Calculated properties

- W diffusion along the Σ19 (116)[1-10] symmetric tilt grain boundary in bcc Mo: RPBE (remark: the same calculation in r2SCAN missed its lab check) diffusion barrier of the W_MoV_Mo pair along [33-1] 2.08 eV, W interstitial/interstitialcy migration energy, [1-10] direction 1.16 eV, W interstitial/interstitialcy migration energy, [33-1] direction 2.85 eV